1. clean RuAl(110) surface, Ru atom (in C12H13Ru; bonded to 7 C, and to 2 Al and Ru of the surface) of reacted (benzene)(1,3-cyclohexadiene)ruthenium (split into C12H13Ru (on Al and Ru) and H (on Ru)), coverage = 1.00/nm2: r2SCAN ΔSCF on r2SCAN+rVV10 geometries (remark: its lab check passed, but had no case like this; other products may be lower; less sure for a transition metal in a compound) Ru 3d5/2 chemical shift referenced to the substrate's own Ru 3d5/2 line 1.18 eV, Ru 3d5/2 initial-state shift vs. the substrate line 0.97 eV, relaxation contribution to the Ru 3d5/2 chemical shift with respect to the substrate peak 0.21 eV